DFT results

When monoclinic (P21/c) Hf0.5Zr0.5O2 with Zn on 3.12% of the cation sites and W on 3.12% of the cation sites (stress-free, one quasi-random Hf15Zr15ZnWO64 cell) is calculated with r2SCAN+rVV10, the mean BEC of Zn is 2.64 e, the mean BEC of Hf is 5.21 e, the mean BEC of Zr is 5.27 e, the mean BEC of W is 6.75 e and the mean BEC of O is -2.60 e.